Computed values

C atom elimination from C2H upon gas-phase electron capture to leave the CH⁻ anion (parent molecule: ethynyl radical) was studied in CCSD(T)//ωB97X-D3(BJ) (remark: not checked against measurements), where its thermochemical threshold energy at 0 K equals 6.31 eV.
Within B2GP-PLYP-D3(BJ)//ωB97X-D3(BJ), the gas-phase dissociative ionization e⁻ + Hf(iPr)(OMe)3 → Hf(OMe)3 + iPr⁺ + 2 e⁻ (remark: not checked against measurements) is found to have a thermochemical threshold energy at 0 K of 10.31 eV.
electron-impact ion-pair formation from gas-phase MoHCl2 giving rearranged MoHCl⁺ and Cl⁻ was studied in B2GP-PLYP-D3(BJ)//ωB97X-D3(BJ) (remark: not checked against measurements), where its thermochemical threshold energy at 0 K equals 8.55 eV.
Within B2GP-PLYP-D3(BJ)//ωB97X-D3(BJ), the gas-phase ion-pair formation e⁻ + ZrCpF → ZrCp⁺ + F⁻ + e⁻ (remark: not checked against measurements) is found to have a thermochemical threshold energy at 0 K of 9.01 eV.
the gas-phase dissociative ionization e⁻ + InMe2(nPr) → InMe(nPr)⁺ + CH3 + 2 e⁻ was studied in B2GP-PLYP-D3(BJ)//ωB97X-D3(BJ) (remark: not checked against measurements), where its thermochemical threshold energy at 0 K equals 8.24 eV.
the Cl⁻ + Pd channel in DEA to gaseous PdCl was studied in PBE0-D3(BJ)//ωB97X-D3(BJ) (remark: not checked against measurements), where its thermochemical threshold energy at 0 K equals -0.54 eV.
Within ωB97M-V//ωB97X-D3(BJ), the gas-phase dissociative electron attachment e⁻ + ZnMe(OSiMe3) → Zn(OSiMe3) + CH3⁻ (remark: not checked against measurements) is found to have a thermochemical threshold energy at 0 K of 3.25 eV.
the gas-phase dissociative ionization e⁻ + Rh(acac)(C4H6) → Rh(acac)⁺ + 1,3-C4H6 + 2 e⁻ (acac: acetylacetonato, ligand: butadiene) was studied in r²SCAN-D4//ωB97X-D3(BJ) (remark: not checked against measurements), where its thermochemical threshold energy at 0 K equals 10.11 eV.